According to LAK on r2SCAN geometries, a Ga atom (bonded to 4 O and 1 H; to 4 O without the defect; 1.76 Å from the defect) at interstitial H (charge -1; as H on metal; nearest metals Zn at 1.7 Å, Ga at 1.8 Å, Zn at 2.6 Å, Ga at 2.7 Å and Zn at 2.7 Å) in amorphous gallium zinc oxide with an atomic Ga:Zn ratio of 1:1 (remark: such values missed their lab check; a learned potential made the glass; usually not the lowest form at this charge) has a ⁷¹Ga QCC (C_Q) of -19.3 MHz.

At the DFT (r2SCAN) level, a Ga atom (bonded to 4 O; 3.18 Å from the defect) at an O vacancy holding one H (charge -1; as H on metal; the missing O was bonded to 1 In and 2 Ga; nearest metals Ga at 1.6 Å, In at 1.7 Å, Ga at 2.1 Å, Ga at 3.2 Å and Ga at 3.8 Å) in amorphous indium gallium oxide with an atomic In:Ga ratio of 1:2 (remark: such values missed their lab check; a learned potential made the glass; metals trap two of the electrons, and in HSE06 such forms are almost never as stable as charge +1) shows a ⁷¹Ga QCC (C_Q) of -12.1 MHz and a ηQ of 0.21.